According to DFT (PBEsol), ordered AlAs0.5Sb0.5 (R3m) has a mh* (harmonic average over directions) of 0.191 m0, a G_VRH of 32.86 GPa, a Hill Young's modulus EH of 83.51 GPa, a single-crystal elastic constant C11 of 109.4 GPa and a single-crystal elastic constant C12 of 37.86 GPa.